Simulation summary

At the HSE06 (partly with r2SCAN force constants) + T-matrix and Boltzmann transport level, substitutional Ge on the Zn site in ZnSe (charge +2, no free-carrier scattering, 1e20 defects/cm³) (remark: the same calculation in r2SCAN missed its lab check on dopants that give free carriers; the change in the bonds probably reaches beyond the atoms calculated) shows a mode-averaged phonon scattering rate at 0.5 THz due solely to defect-induced mass disorder of 0.00024 ns⁻¹, a mode-averaged phonon scattering rate at 1 THz due solely to defect-induced mass disorder of 0.0056 ns⁻¹, a mode-averaged phonon scattering rate at 1.5 THz due solely to defect-induced mass disorder of 0.062 ns⁻¹, a mode-averaged phonon scattering rate at 2 THz due solely to defect-induced mass disorder of 0.49 ns⁻¹ and a mode-averaged phonon scattering rate at 3 THz due solely to defect-induced mass disorder of 0.64 ns⁻¹.
According to PBEsol (partly with r2SCAN force constants) + T-matrix and Boltzmann transport, Cl on Sb's site in AlSb (F-43m) (neutral, Cl relaxed off the site, like an interstitial beside a vacancy, 1e20 defects/cm³) (remark: the same calculation in r2SCAN missed its lab check; rough, as a distortion around the defect is nearly unstable) has a mode-averaged phonon scattering rate at 0.5 THz due solely to defect-induced mass disorder of 0.040 ns⁻¹, a mode-averaged phonon scattering rate at 1 THz due solely to defect-induced mass disorder of 0.69 ns⁻¹, a mode-averaged phonon scattering rate at 1.5 THz due solely to defect-induced mass disorder of 6.2 ns⁻¹, a mode-averaged phonon scattering rate at 2 THz due solely to defect-induced mass disorder of 28 ns⁻¹ and a mode-averaged phonon scattering rate at 3 THz due solely to defect-induced mass disorder of 87 ns⁻¹.
At the r2SCAN + T-matrix and Boltzmann transport level, substitutional Cr on the Mg site in MgO (neutral, 4 unpaired electrons, 1e20 defects/cm³) (remark: this method missed its lab check; leaves out scattering by the defect's spin or reorientation) shows a mode-averaged phonon scattering rate at 2 THz due solely to defect-induced mass disorder of 0.13 ns⁻¹, a mode-averaged phonon scattering rate at 3 THz due solely to defect-induced mass disorder of 0.88 ns⁻¹, a mode-averaged phonon scattering rate at 4 THz due solely to defect-induced mass disorder of 4.2 ns⁻¹, a mode-averaged phonon scattering rate at 6 THz due solely to defect-induced mass disorder of 87 ns⁻¹, a mode-averaged phonon scattering rate at 8 THz due solely to defect-induced mass disorder of 46 ns⁻¹ and a mode-averaged phonon scattering rate at 12 THz due solely to defect-induced mass disorder of 16 ns⁻¹.
According to r2SCAN + T-matrix and Boltzmann transport, substitutional N on the O site in ZnO (charge +1, 2 unpaired electrons, no free-carrier scattering, 1e20 defects/cm³) (remark: this method missed its lab check on dopants that give free carriers; leaves out scattering by the defect's spin or reorientation; sensitive to a small gap between the defect's levels) has a mode-averaged phonon scattering rate at 1.5 THz due solely to defect-induced mass disorder of 0.00073 ns⁻¹, a mode-averaged phonon scattering rate at 2 THz due solely to defect-induced mass disorder of 0.0022 ns⁻¹, a mode-averaged phonon scattering rate at 3 THz due solely to defect-induced mass disorder of 0.018 ns⁻¹ and a mode-averaged phonon scattering rate at 4 THz due solely to defect-induced mass disorder of 0.016 ns⁻¹.
According to r2SCAN + T-matrix and Boltzmann transport, substitutional Mg on the Sn site in rutile SnO2 (charge -1, 1 unpaired electron, no free-carrier scattering, 1e20 defects/cm³) (remark: this method missed its lab check on dopants that give free carriers; leaves out scattering by the defect's spin or reorientation; the change in the bonds probably reaches beyond the atoms calculated; sensitive to a small gap between the defect's levels) has a mode-averaged phonon scattering rate at 1.5 THz due solely to defect-induced mass disorder of 0.45 ns⁻¹, a mode-averaged phonon scattering rate at 2 THz due solely to defect-induced mass disorder of 1.4 ns⁻¹, a mode-averaged phonon scattering rate at 3 THz due solely to defect-induced mass disorder of 7.8 ns⁻¹, a mode-averaged phonon scattering rate at 4 THz due solely to defect-induced mass disorder of 28 ns⁻¹, a mode-averaged phonon scattering rate at 6 THz due solely to defect-induced mass disorder of 60 ns⁻¹ and a mode-averaged phonon scattering rate at 8 THz due solely to defect-induced mass disorder of 39 ns⁻¹.
At the PBEsol (partly with r2SCAN force constants) + T-matrix and Boltzmann transport level, substitutional Ni on the B site in cubic BAs (F-43m) (charge +1, no free-carrier scattering, 1e20 defects/cm³) (remark: the same calculation in r2SCAN missed its lab check on dopants that give free carriers; rough, as its electronic state depends on the k-points; the force constants are rough; sensitive to a small gap between the defect's levels) shows a mode-averaged phonon scattering rate at 1.5 THz due solely to defect-induced mass disorder of 0.11 ns⁻¹, a mode-averaged phonon scattering rate at 2 THz due solely to defect-induced mass disorder of 0.41 ns⁻¹, a mode-averaged phonon scattering rate at 3 THz due solely to defect-induced mass disorder of 3.5 ns⁻¹, a mode-averaged phonon scattering rate at 4 THz due solely to defect-induced mass disorder of 24 ns⁻¹, a mode-averaged phonon scattering rate at 6 THz due solely to defect-induced mass disorder of 14 ns⁻¹ and a mode-averaged phonon scattering rate at 8 THz due solely to defect-induced mass disorder of 6.4 ns⁻¹.
At the r2SCAN + T-matrix and Boltzmann transport level, substitutional Au on the Ga site in monoclinic Ga2O3 (octahedral Ga site, neutral, 1e20 defects/cm³) (remark: this method missed its lab check) shows a mode-averaged phonon scattering rate at 1.5 THz due solely to defect-induced mass disorder of 2.2 ns⁻¹, a mode-averaged phonon scattering rate at 2 THz due solely to defect-induced mass disorder of 13 ns⁻¹, a mode-averaged phonon scattering rate at 3 THz due solely to defect-induced mass disorder of 95 ns⁻¹, a mode-averaged phonon scattering rate at 4 THz due solely to defect-induced mass disorder of 53 ns⁻¹ and a mode-averaged phonon scattering rate at 6 THz due solely to defect-induced mass disorder of 28 ns⁻¹.